When Vac<sub>Al</sub> (q = 0) in Ga<sub>2</sub>AlPAs<sub>2</sub> (I-4m2, No. 119) ((001) biaxial strain ε = +2% (indexed on the ordered crystal's axes), 30 atoms per cell, elemental reference states) is calculated with PBE, the E<sub>f</sub> is 3.92 eV.
When Vac<sub>O</sub> (q = 0) (site 2 of 4) in GeHf<sub>3</sub>O<sub>8</sub> (C2, No. 5) (supercell size: 24 atoms) is calculated with PBE, the calculated max. energy gap near E<sub>F</sub> is 2.517 eV and the calculated E<sub>LUMO</sub> − E<sub>HOMO</sub> is 2.109 eV.
When Si<sub>2</sub>CGe (Pmn2<sub>1</sub>, No. 31) is calculated with SevenNet-0 (machine-learned potential), the E<sub>f</sub> is 0.33 eV atom⁻¹.
When In<sub>8</sub>AlGa<sub>3</sub>P<sub>12</sub> (P1, No. 1) is calculated with PBEsol, the CBM effective mass is 0.08 m0.
When the (11-20) TaSiC<sub>2</sub> surface (R3m, No. 160) (6.4 Å thick layer) is calculated with optB88-vdW, the conduction band minimum below the vacuum level is 4.32 eV.
When Vac<sub>Se</sub> (q = 0) (site 5 of 5) in Cd<sub>6</sub>SSe<sub>5</sub> (Cm, No. 8) (24-atom supercell, referenced to the pure elements) is calculated with LDA, the E<sub>f</sub> is 2.64 eV.
We ran PET-MAD-S 1.6 (machine-learned potential) on Al<sub>4</sub>CoRu<sub>3</sub> (Im-3m, No. 229) and found that its incompressibility is 205 GPa.
When Ga substituting for Si (site 3 of 3) in GeSi3C6 (Cm) (8.33% Ga) is calculated with vdW-DF2, the mean density of states in a window of roughly ±0.4 eV centred on E<sub>F</sub> is 0.144 states/eV per atom.
We ran PBE on Al<sub>5</sub>As<sub>3</sub>Sb<sub>2</sub> (R3m, No. 160) and found that its atomic volume is 26.1 A^3/atom.
We ran LDA on SnGe<sub>3</sub> (R3m, No. 160) and found that its mean density of states in a window of roughly ±0.2 eV centred on E<sub>F</sub> is 0.061 states/eV per atom.
When a 2D form of MoSeTe (P-3m1, No. 164) (layer count 2) is calculated with LDA, the calculated bandgap energy is 1.05 eV.
We ran PBEsol on the (110) Fe<sub>3</sub>Sn surface (Fm-3m, No. 225) (8.4 Å thick layer) and found that its mean density of states in a window of roughly ±0.2 eV centred on E<sub>F</sub> is 0.928 states/eV per atom, its spin polarisation of the electronic states near the Fermi level is -50.23 % and its largest atomic spin magnetic moment is 2.598 Bohr magnetons.